First-principles data

Within HSE06, Cu_Hf in baddeleyite-type HfO2 (spin-polarized, total moment 1 μB at charge state 0 and 2 μB at charge state -1, not the lowest-energy structure but a metastable one at charge state -1) (remark: the same atoms are lower as another defect; the host also self-traps holes; such energies were too low in their lab check) is found to have a vertical photoluminescence energy for hole capture at charge -1 of 0.16 eV and a vertical hole photoionization energy of the defect in charge state 0 of 2.40 eV.